[r2SCAN] Rh3IrB3 (space group R-3): electric field gradient asymmetry η at the boron nucleus = 0.53
[r2SCAN] VCu3Au4 (space group Pmma): electric field gradient asymmetry η at the vanadium nucleus = 0.35
[r2SCAN] La2NiPtSi4 (space group Amm2): electric field gradient asymmetry η at the nickel nucleus = 0.05, Pt-site Vzz = -5.10 ×10²¹ V/m², electric field gradient asymmetry η at the platinum nucleus = 0.71
[r2SCAN] CaEuAu2Ge2 (space group Imm2): electric field gradient asymmetry η at the europium nucleus = 0.06
[r2SCAN] Ba4Au (space group I4_1/amd): electric field gradient asymmetry η at the barium nucleus = 0.21, Au-site Vzz = -33.8 ×10²¹ V/m², electric field gradient asymmetry η at the gold nucleus = 0.00
[r2SCAN] NbFeRuPt (space group Pmmm): electric field gradient asymmetry η at the niobium nucleus = 0.24
[r2SCAN] LaY2Au6 (space group Immm): electric field gradient asymmetry η at the lanthanum nucleus = 0.39
[r2SCAN] CrRh2Pt8 (space group C2/m): electric field gradient asymmetry η at the rhodium nucleus = 0.69
[r2SCAN] Ag2Au4Sn (space group Cmmm): electric field gradient asymmetry η at the silver nucleus = 0.41
[r2SCAN] Au6GaGe2 (space group C2/m): electric field gradient asymmetry η at the germanium nucleus = 0.26
[r2SCAN] Zr2Ta3Ir (space group P6_3/mmc): electric field gradient asymmetry η at the tantalum nucleus = 0.71
[r2SCAN] Co6Pt12Cu (space group R-3): electric field gradient asymmetry η at the cobalt nucleus = 0.37